{"formula": "MgB12 (magnesium dodecaboride)", "sg": "Fm-3m, #225", "xc": "r²SCAN shifted to the HSE06 gap", "absorption coefficient at 589 nm from direct transitions [per μm]": 5.1, "ideal solar cell efficiency for a 0.5 μm thick absorber with direct absorption only [%]": 11.0}
{"formula": "Rb3HPo", "sg": "Pm-3m, #221", "xc": "r²SCAN shifted to the HSE06 gap + spin-orbit coupling", "absorption coefficient at 589 nm from direct transitions [per μm]": 0.00, "ideal solar cell efficiency for a 0.5 μm thick absorber with direct absorption only [%]": 15.1}
{"formula": "Sr3BiI3", "sg": "Pm-3m", "xc": "r²SCAN shifted to the HSE06 gap + spin-orbit coupling", "absorption coefficient at 589 nm from direct transitions [per μm]": 9.0, "ideal solar cell efficiency for a 0.5 μm thick absorber with direct absorption only [%]": 32.3}
{"formula": "Zr3PS3", "sg": "I4132", "xc": "r²SCAN shifted to the HSE06 gap", "absorption coefficient at 589 nm from direct transitions [per μm]": 55, "ideal solar cell efficiency for a 0.5 μm thick absorber with direct absorption only [%]": 2.4}
{"formula": "Co4InO8", "sg": "Cm, #8", "xc": "r²SCAN+U shifted to the HSE06 gap", "absorption coefficient at 589 nm from direct transitions [per μm]": 0.34, "ideal solar cell efficiency for a 0.5 μm thick absorber with direct absorption only [%]": 17.2}
{"formula": "BiIrS", "sg": "P213", "xc": "r²SCAN shifted to the HSE06 gap", "absorption coefficient at 589 nm from direct transitions [per μm]": 15, "ideal solar cell efficiency for a 0.5 μm thick absorber with direct absorption only [%]": 20.8}
{"formula": "Rb2HgF6", "sg": "Fm-3m, #225", "xc": "r²SCAN shifted to the HSE06 gap", "absorption coefficient at 589 nm from direct transitions [per μm]": 0.00, "ideal solar cell efficiency for a 0.5 μm thick absorber with direct absorption only [%]": 8.2}
{"formula": "pyrochlore Pu2Zr2O7", "xc": "r²SCAN shifted to the HSE06 gap", "absorption coefficient at 589 nm from direct transitions [per μm]": 0.00, "ideal solar cell efficiency for a 0.5 μm thick absorber with direct absorption only [%]": 11.5}
{"formula": "SnV4S8", "sg": "F-43m, #216", "xc": "r²SCAN shifted to the HSE06 gap", "absorption coefficient at 589 nm from direct transitions [per μm]": 8.4, "ideal solar cell efficiency for a 0.5 μm thick absorber with direct absorption only [%]": 30.4}
{"formula": "KHgTlTe", "sg": "F-43m, #216", "xc": "r²SCAN+rVV10 shifted to the HSE06 gap", "absorption coefficient at 589 nm from direct transitions [per μm]": 20, "ideal solar cell efficiency for a 0.5 μm thick absorber with direct absorption only [%]": 29.7}
{"formula": "RuTeSe", "sg": "P2_13, #198", "xc": "r²SCAN shifted to the HSE06 gap", "absorption coefficient at 589 nm from direct transitions [per μm]": 3.3, "ideal solar cell efficiency for a 0.5 μm thick absorber with direct absorption only [%]": 20.2}
{"formula": "Cs4MnGe3Br12", "sg": "Im-3m, #229", "xc": "r²SCAN+U+rVV10 shifted to the HSE06 gap", "absorption coefficient at 589 nm from direct transitions [per μm]": 0.52, "ideal solar cell efficiency for a 0.5 μm thick absorber with direct absorption only [%]": 19.7}
{"formula": "TiNiSi", "sg": "F-43m, #216", "xc": "r²SCAN shifted to the HSE06 gap", "absorption coefficient at 589 nm from direct transitions [per μm]": 60, "ideal solar cell efficiency for a 0.5 μm thick absorber with direct absorption only [%]": 12.7}
{"formula": "double perovskite Cs2CuSbBr6", "xc": "r²SCAN+rVV10 shifted to the HSE06 gap", "absorption coefficient at 589 nm from direct transitions [per μm]": 0.00, "ideal solar cell efficiency for a 0.5 μm thick absorber with direct absorption only [%]": 5.5}
{"formula": "Fr2PCl7", "sg": "Fm-3m", "xc": "r²SCAN+rVV10 shifted to the HSE06 gap", "absorption coefficient at 589 nm from direct transitions [per μm]": 0.00, "ideal solar cell efficiency for a 0.5 μm thick absorber with direct absorption only [%]": 12.0}
{"formula": "Ra2NpAmO6", "sg": "Fm-3m, #225", "xc": "r²SCAN shifted to the HSE06 gap", "absorption coefficient at 589 nm from direct transitions [per μm]": 0.00, "ideal solar cell efficiency for a 0.5 μm thick absorber with direct absorption only [%]": 9.6}